Calculated properties

Compound, Symmetry, System, Theory, Remark, Result, experiment
orthorhombic V2WGe6 (vanadium tungsten germanide), "C222, orthorhombic", -, PET-OMAD-S (machine-learned potential), -, lowest zone-center optical phonon frequency (negative if imaginary) 118.8 cm^-1, -
Ge3SiO8, Cmmm, "Sb substituting for Si, 1 in 4", AM05, doubtful: it includes the strain energy of another functional's geometry, ΔE_sub 5.56 eV, -
RuCoGa2, P4/mmm, -, DFT-PBE, -, calculated band gap 0.00 eV, -
TaNbC2, R-3m, "(10-10) surface, 5.4 Å film", DFT-PBEsol, -, density of states within about 0.2 eV of the Fermi energy 0.387 states/eV per atom, -
InAlN2, Pna21, -, DFT-PBE, -, calculated band gap 1.50 eV, "Al0.5In0.5N (alloy, wurtzite, P63mc): optical gap = 2.56 eV (film, sputtered on sapphire, degenerate n-type 10^20-10^21 cm-3, Burstein-Moss shifted)"
triclinic ZrGeSi2N4O2, "P1, triclinic", -, DFT (LDA), doubtful, me* 0.96 m_e, -
InAl4P5, R3m, -, HSE03, -, calculated band gap 1.61 eV, -
orthorhombic VCoSi (vanadium cobalt silicide), "Pnma, orthorhombic", "(100) slab, 11.8 Å film", MS2, -, vacuum work function 4.80 eV, -